DFT (r2SCAN) gives Au deposited on Si(111) an interfacial energy σ of 0.47 J m⁻². r²SCAN+rVV10 gives Pmmn RuB2(110) on P6/mmm ZrB2(10-11) a work per unit area to separate the interface into two free surfaces of 3.59 J m⁻², a minimum distance across the interface d_min of 1.70 Å and a contact potential difference (CPD) of 1.34 eV. r²SCAN+rVV10 gives the 2D heterostructure MoSe2/PbFI a binding energy Eb of 12.73 meV/Å^2, an interfacial distance of 3.683 Å and an interface dipole (ID) of 0.137 eV. r²SCAN with HSE06 band edges gives VPt deposited on H-terminated diamond(100) (remark: this method failed its lab check) an n-type Schottky barrier of 4.90 eV and a p-type Schottky barrier of 0.40 eV. hybrid DFT (HSE06) gives cubic CdS(110)/AlGaAs2(100) [zincblende (110)] (remark: not checked against measurements) an Ev(CdS) - Ev(AlGaAs2) of -1.34 eV and an Ec(CdS) - Ec(AlGaAs2) of -1.00 eV. r²SCAN+rVV10 gives Pt3Sn(111) on top of LaScO3(001) a film–substrate separation of 2.09 Å. r²SCAN with HSE06 band edges gives Ti5Si3 deposited on Si(111), with interfacial Pd (remark: this method failed its lab check) an n-type Schottky barrier of 0.41 eV and a p-type Schottky barrier of 0.71 eV. r²SCAN+rVV10 with HSE06 band edges predicts that Cmc21 Si2N2O(110) on Fm-3m ScN(100) has an Ev(Si2N2O) - Ev(ScN) of -1.22 eV and an Ec(Si2N2O) - Ec(ScN) of 4.51 eV. DFT (r2SCAN) gives AuIn2 deposited on Ga2AsP(110) an interfacial energy σ of 0.80 J m⁻². DFT (r2SCAN) gives selenium replacing germanium at the interface between TiGe2(010) and Ge(001) (1.24×10¹⁴ cm⁻²) (remark: the contact is strongly strained; the reference site may not be converged; an idealized interface; this method failed its lab check) an impurity energy at the interface relative to the Ge interior of -2.68 eV, a dopant energy at the interface relative to that in bulk TiGe2 of -0.88 eV and an E(impurity in TiGe2) − E(impurity in Ge) of -1.81 eV. r²SCAN+rVV10 gives MgGeAs2(110)/MgSiAs2(110) (remark: not checked against measurements) an Ev(MgGeAs2) - Ev(MgSiAs2) of 0.19 eV and an Ec(MgGeAs2) - Ec(MgSiAs2) of -0.04 eV. DFT (r2SCAN) predicts that the Mg0.9Y0.1O1.05/4H-SiC interface (remark: a learned potential made the glass) has an insulator density of 3.203 g/cm³ and a high-frequency dielectric constant of the insulator of 3.020.